Calculated properties

Calculations on MoWC2 (P-6m2) (on the lattice of TaWC2) with DFT (PBEsol) yield a density of states within about 0.2 eV of the Fermi level of 0.183 states/eV per atom.
With DFT (PBE), we obtain for Ti2Ag (I4/mmm) (+1.5% biaxial strain in the (001) plane) a density of states within about 0.2 eV of the Fermi level of 0.581 states/eV per atom, a mean Fermi velocity of 3.630 10⁵ m/s, an energy relative to the unstrained cell of 1.033 meV/atom and a mean in-plane stress, positive in tension of 1.038 GPa.
With DFT (PBEsol), we obtain for SrAl4 (I4/mmm) (remark: doubtful) a density of states within about 0.2 eV of the Fermi level of 0.240 states/eV per atom.
Calculations on Ta2B (P-3m1) with DFT (PBE) yield a density of states within about 0.2 eV of the Fermi level of 0.746 states/eV per atom and a mean Fermi velocity of 3.856 10⁵ m/s.
With DFT (PBE), we obtain for YAlGe (I4_1md) (at the lattice parameters of LaAlGe) (remark: doubtful) a density of states within about 0.2 eV of the Fermi level of 0.222 states/eV per atom.
With LDA (VWN), we obtain for Li2RhAl (F-43m) a density of states within about 0.2 eV of the Fermi level of 0.329 states/eV per atom and a mean Fermi velocity of 7.790 10⁵ m/s.
With DFT (PBEsol), we obtain for CdSnS2 (R3m) (at the lattice parameters of CdZnS2) a density of states within about 0.2 eV of the Fermi level of 0.438 states/eV per atom and a mean Fermi velocity of 4.673 10⁵ m/s.
Calculations on tetragonal ZrH2 (8 GPa) with DFT (PBE) yield a density of states within about 0.2 eV of the Fermi level of 0.180 states/eV per atom, a mean Fermi velocity of 4.766 10⁵ m/s, a Drude plasma energy (mean over directions) of 3.821 eV, a Drude plasma energy (in the basal plane) of 3.777 eV, a Drude plasma energy (along c) of 3.908 eV and a resistivity times mean free path, ρλ (mean over directions) of 19.37 10⁻¹⁶ Ω m².
Calculations on B11 TiAu (P4/nmm) with DFT (PBE) yield a density of states within about 0.2 eV of the Fermi level of 0.546 states/eV per atom and a mean Fermi velocity of 4.110 10⁵ m/s.
Calculations on HfTiN2 (R3m) (at the lattice parameters of HfZrN2) with DFT (PBEsol) yield a density of states within about 0.2 eV of the Fermi level of 0.444 states/eV per atom, a mean Fermi velocity of 4.364 10⁵ m/s, a Drude plasma energy (mean over directions) of 4.198 eV, a Drude plasma energy (in the basal plane) of 4.182 eV, a Drude plasma energy (along c) of 4.230 eV and a resistivity times mean free path, ρλ (mean over directions) of 13.72 10⁻¹⁶ Ω m².
With DFT (PBE), we obtain for B2 ScCu (Pm-3m) a density of states within about 0.2 eV of the Fermi level of 0.658 states/eV per atom.
With DFT-LDA, we obtain for Heusler ScCu2Al a density of states within about 0.2 eV of the Fermi level of 0.383 states/eV per atom, a mean Fermi velocity of 5.742 10⁵ m/s, a shear modulus (Hill average) of 58.23 GPa, a Young's modulus (Hill average) of 152.2 GPa, an elastic constant C11 of 180.2 GPa and an elastic constant C12 of 107.5 GPa.